DFT results

Formula	Symmetry	System	Theory	Remark	Result
solid Sc(C11H20NO2)3 (C11H20NO2 has SMILES COCCN=C(C)C=C([O-])C(C)(C)C)	-	molecular crystal, P-1 symmetry, primitive-cell Z = 2, hypothetical structure with the Er analogue as template	rev-vdW-DF2	-	mean Sc-O bond length 2.163 Å; mean Sc-N bond length 2.368 Å; shortest intermolecular C-H contact 2.71 Å; shortest intermolecular H-H contact 2.14 Å; shortest intermolecular O-H contact 2.63 Å
pyridine adsorbed on bare amorphous Al2O3	-	coverage 0.90 × 10¹⁴ cm⁻², molecular state	HSE06-D3//r2SCAN+rVV10	not checked against measurements; one small patch, and a learned potential made the glass; a bond of the surface opens	adsorption energy (negative if bound) -1.87 eV
a-GaZnO (Ga:Zn = 1:5)	-	Zn atom (bonded to 5 O; to 4 O without the defect; 3.57 Å from the defect) at interstitial H (charge -1; as a hydroxyl; nearest metals Zn at 2.4 Å, Zn at 2.6 Å, Zn at 2.7 Å, Zn at 2.7 Å and Zn at 2.7 Å)	LAK on r2SCAN geometries	such values missed their lab check; a learned potential made the glass; metals trap two of the electrons, and in HSE06 such forms are almost never as stable as charge +1; includes a lasting rearrangement of the glass	quadrupole coupling C_Q of ⁶⁷Zn 23.9 MHz
reaction SiH3N(CH3)2* → SiH2N(CH3)2* + H* on Si-terminated PtSi(011) (axes b < a < c) precovered with 3.8 N(CH3)2 per nm²	-	slab cell with a surface area of 1.58 nm²	rev-vdW-DF2	this method missed its lab check on clean surfaces' barriers; any barrier to entering the layer is left out	energy of the transition state relative to the gas-phase reactant -0.11 eV
interstitial C in the coincidence interface of NiSi<sub>2</sub>(111), terminated by Si, with TiN(111), terminated by N	-	one solute per 0.88 nm² of interface, lattice-matched at 7:12 surface cells with a 10.9° twist, mismatch strain of -2.8% and -2.8% taken up by TiN	r²SCAN	this method missed its lab check; an idealized interface, with no sites tried inside the TiN; the conductor would break within itself first; the fracture surfaces are metastable	Rice-Wang change in the work of separation per solute atom (negative if embrittling) (solute on the TiN fracture surface) -1.04 eV; change in the work of separation per area (solute on the TiN fracture surface) -0.19 J/m²
mono-Cl-terminated Si(100)-(2×1) (one Cl bonded to each dimer atom)	-	etch step (*Si)2(*SiCl)SiCl + Br(g) → Si-Br-Si, with the radical bridging the two atoms whose bond has parted (Br• breaking the Si-Si dimer bond), 1.18 nm² slab cell	RPBE//r2SCAN+rVV10	r2SCAN+rVV10 missed its lab check on barriers; a barrierless path may exist; its electronic state is in doubt; other bonds change too; semilocal DFT tends to lower or remove radicals' barriers; the path was followed in a higher electronic state; the saddle covers only part of the step	reverse barrier (from an intermediate) 0.50 eV
CH<sub>3</sub>CCH* → CH<sub>3</sub>CC* + H* on Al/Ni-terminated NiAl(110) with 5.3 preadsorbed Al(CH<sub>3</sub>) per nm²	-	slab cell with a surface area of 0.94 nm²	r2SCAN+rVV10//rev-vdW-DF2	not checked against measurements	reaction energy (each species adsorbed separately) 0.31 eV
zirconium disilicide	Cmcm	vacancy-mediated migration of Sn, substitutional on the Si site, bound to V_Si, lattice parameters c < a < b, chemical-potential bounds set by elemental phases or spontaneous vacancies, no competing compounds	optB86b-vdW on r2SCAN geometries	the same calculation in r2SCAN missed its lab check; diffusion in real samples may be far faster	activation energy of diffusion with equilibrium vacancies (Zr-rich) 0.86 eV; activation energy of diffusion with equilibrium vacancies (Si-rich) 1.87 eV
amorphous In-Zn oxide (In:Zn = 1:2)	-	O atom (bonded to 2 In and 3 Zn; 3.57 Å from the defect) at interstitial H (charge -1; as a hydroxyl; nearest metals Zn at 2.4 Å, Zn at 2.4 Å, Zn at 2.4 Å, Zn at 2.4 Å and In at 2.5 Å)	HSE06 on r2SCAN geometries	such values missed their lab check; a learned potential made the glass; it may ionize in a larger cell; metals trap two of the electrons, and in HSE06 such forms are almost never as stable as charge +1	quadrupole coupling C_Q of ¹⁷O 2.88 MHz
adsorbate-free Ge(100) with tilted dimers in a p(2×2) arrangement	-	band of the symmetric C-H stretch of CH3 bonded to N (5 modes per cell) at the reacting site after the step Hf(NMe2)4 → Hf(NMe2)3* + NMe2*, 1.3 nm² per periodic cell	GGA-PBEsol	another conformer than in r2SCAN+rVV10; the product may have lower forms	harmonic wavenumber (intensity-weighted mean) 2857 cm-1
α-quartz silicon(IV) oxide	P3<sub>2</sub>21	Ge<sub>Si</sub>–Al<sub>Si</sub> pair, total spin moment of 1 μB in the 0 charge state and 0 μB in the -1 charge state	HISS	-	mass-weighted displacement ΔQ between the charge states (0/-1) 2.43 amu^½ Å; largest displacement of an atom between the charge states (0/-1) 0.18 Å
gas-phase reaction Hf(CH<sub>3</sub>O)<sub>4</sub> + HCOOH → Hf(CH<sub>3</sub>O)<sub>3</sub>(HCOO) + CH<sub>3</sub>OH	-	-	ωB97M-V//ωB97X-D3(BJ)	this method missed its lab check on transition metals' reaction enthalpies	reaction enthalpy at 298 K -34.1 kJ/mol; Gibbs energy of reaction at 100 °C and 1 bar -34.3 kJ/mol; Gibbs energy of reaction at 200 °C and 1 bar -35.2 kJ/mol; Gibbs energy of reaction at 300 °C and 1 bar -36.2 kJ/mol; Gibbs energy of reaction at 400 °C and 1 bar -37.4 kJ/mol
a shorted capacitor of polar (Pca21) Hf0.5Zr0.5O2 (111) between Pt(111) electrodes	-	6 cation planes thick, ordered alloy, fcc Pt strained to fit the film, abrupt single-domain model, polarization counted from cubic fluorite, with Y in place of all the outermost cations and 1/2 O removed for each outermost cation at its top interface, at the bottom electrode	r2SCAN+rVV10	this method missed its lab check; an electrode reconstructed; includes any change in the interface's bonding	change in the electron barrier on polarization switching (pointing away from the electrode minus toward it) -0.06 eV; effective screening length -0.010 Å
a-InGaO (In:Ga = 2:1)	-	O atom (bonded to 2 In and 1 Ga; 2.54 Å from the defect) at an O vacancy holding two H (charge 0; as two H on metals; the missing O was bonded to 2 In and 2 Ga; nearest metals Ga at 2.0 Å, Ga at 2.0 Å, In at 2.6 Å, In at 2.6 Å and Ga at 3.5 Å)	LAK on r2SCAN geometries	such values missed their lab check; a learned potential made the glass	quadrupole coupling C_Q of ¹⁷O 4.47 MHz
SiO2 on the polar faces of GaN	-	O atom (bonded to 1 Si at 1.59 Å and 1 Ga at 1.78 Å with an angle of 123°; 2.8 Å from the defect's centre; 1.5 Å into the amorphous SiO2 from the interface at the N face (000-1) of GaN) at an N dangling bond (backed by three Ga) with S in place of the N (charge 0; 0.4 Å into the GaN from the interface at the N face (000-1) of GaN) in a stack	r2SCAN ΔSCF on HSE06 geometries	atoms' shifts narrowly missed their lab check; one small model of the interface	core-level O 1s binding-energy shift (relative to the same atom without the defect) -0.35 eV
clean TiN(100) surface	-	one impact of a neutral 50 eV Ar atom, normally incident, offset 0.1 Å from the centre of the widest interatomic gap at the top, straight-line path 1.40 Å from an outermost N and 1.58 Å from a second outermost N, T<sub>s</sub> = 0 K	r2SCAN molecular dynamics	one trajectory, not a mean	kinetic energy of the atoms that stay (at the run's end, after 475 fs) 9.01 eV; gain in potential energy (at the run's end, after 475 fs) 10.05 eV; energy carried off by the damping that stands for the surrounding solid (at the run's end, after 475 fs) 22.12 eV